| Formula | System | Theory | Remark | Zn 1s binding energy shift in the initial-state approximation, relative to the Zn mean in the pristine film [eV] | Zn 1s BE shift (initial state only, same atom, defective minus pristine) [eV] |
|---|---|---|---|---|---|
| a-InGaZnO4 (low density, 4.75 g/cc) | Zn atom (neighbours O at 1.89, 1.91, 2.04 and 2.12 Å; nearest metal Ga at 3.05 Å; 2.32 Å from the defect) at interstitial H (charge +1; as a hydroxyl; nearest metals Zn at 2.3 Å, Zn at 2.4 Å, In at 2.6 Å, Zn at 2.7 Å and Ga at 2.9 Å) | r2SCAN | not checked against measurements; a learned potential made the glass; without the cell's charged background, about 0.2 eV higher per unit of positive charge; with the core hole its sign may differ | 0.14 | 0.65 |
| amorphous In-Ga-Zn-O (In:Ga:Zn = 1:3:6) | Zn atom (bonded to 4 O; 1.87 Å from the defect) at an O vacancy (charge +2; the missing O was bonded to 1 Ga and 2 Zn; nearest metals Zn at 1.9 Å, Ga at 2.4 Å, Zn at 2.5 Å, Ga at 2.8 Å and Zn at 3.6 Å) | r2SCAN | not checked against measurements; a learned potential made the glass; without the cell's charged background, about 0.2 eV higher per unit of positive charge; with the core hole its sign may differ | 0.77 | 0.18 |
| amorphous oxide of In and Zn in the atomic ratio 1:3 | Zn atom (bonded to 4 O; 3.41 Å from the defect) at an O vacancy (charge 0; the missing O was bonded to 2 In and 2 Zn; nearest metals In at 1.4 Å, Zn at 2.1 Å, In at 2.7 Å, Zn at 3.2 Å and Zn at 3.3 Å) | r2SCAN | not checked against measurements; a learned potential made the glass; includes a lasting rearrangement of the glass; with the core hole its sign may differ | -0.09 | -0.02 |
| amorphous In-Ga-Zn-O (In:Ga:Zn = 1:1:2) | Zn atom (bonded to 4 O; 3.88 Å from the defect) at an O vacancy (charge +2; the missing O was bonded to 1 In and 2 Ga; nearest metals In at 2.2 Å, Ga at 3.0 Å, Ga at 3.0 Å, Zn at 3.1 Å and Ga at 3.4 Å) | r2SCAN | not checked against measurements; a learned potential made the glass; without the cell's charged background, about 0.2 eV higher per unit of positive charge; with the core hole its sign may differ | 0.15 | 0.02 |
| amorphous In-Ga-Zn-O (In:Ga:Zn = 2:1:1) | Zn atom (bonded to 4 O; 3.99 Å from the defect) at an O vacancy holding two H (charge +2; as one H on metal and a hydroxyl; the missing O was bonded to 4 In; nearest metals In at 2.0 Å, In at 2.3 Å, In at 2.4 Å, In at 2.7 Å and In at 3.6 Å) | r2SCAN | not checked against measurements; a learned potential made the glass; without the cell's charged background, about 0.2 eV higher per unit of positive charge; with the core hole its sign may differ | -0.44 | 0.05 |